{"compound": "Ni6Cu2C", "space_group": "Fm-3m", "method": "HSEsol", "theoretical band gap [eV]": 0.00}
{"compound": "Mo3Ge", "space_group": "P4/mmm, no. 123", "method": "HISS", "theoretical band gap [eV]": 0.00, "experiment": "Mo3Ge (A15, Pm-3n): band gap 0 eV (a metal, no gap)"}